DFT results

[r2SCAN] a-InGaZnO₄ at a low density of 5.24 g/cm³, O atom (bonded to 3 In and 1 Zn; 3.63 Å from the defect) at interstitial H (charge +1; as a hydroxyl; nearest metals Zn at 2.6 Å, Zn at 2.6 Å, In at 2.8 Å, In at 2.9 Å and Ga at 3.2 Å) (remark: such values missed their lab check; a learned potential made the glass): ¹⁷O quadrupole coupling C_Q (eQV_zz/h) = 2.41 MHz, electric field gradient asymmetry parameter = 0.42